DFT results

[LDA] Nb1 Ni1 Ru1 Si2 (I-4m2): density of states within about 0.2 eV of the Fermi energy = 0.568 states/eV per atom
[GGA-PBE] Nb1 P1 S2 Sc1 (R3m): density of states within about 0.2 eV of the Fermi energy = 0.452 states/eV per atom
[GGA-PBE] Ag1 Na2 Sn1 (P6₃/mmc), +2.25% uniaxial strain along [0001]: density of states within about 0.2 eV of the Fermi energy = 0.541 states/eV per atom, energy relative to the unstrained structure = 0.784 meV/atom, axial stress under uniaxial loading (tensile positive) = 0.532 GPa
[TPSS] Si4 Ti1 V1 (Amm2): density of states within about 0.2 eV of the Fermi energy = 0.505 states/eV per atom